Computed values

r²SCAN on r²SCAN+rVV10 geometries gives a C atom (in C5H7O2; bonded to H and 2 C) of reacted acetylacetone (enol) (split into C5H7O2 (on Al) and H (on O)) on hydroxylated (1-102) surface of α-Al2O3 with OH coverages of 4.1 nm⁻² (terminal) and 4.1 nm⁻² (bridging) (surface coverage 0.82 nm⁻²) (remark: other products may be lower) a ground-state q_Bader(C) of 0.00 e, a Q_Bader of C (final state, incl. core-hole charge) of -1.18 e and a ΔN_Bader of the adsorbate (core-hole state minus ground state, overestimates charge transfer) of 0.15.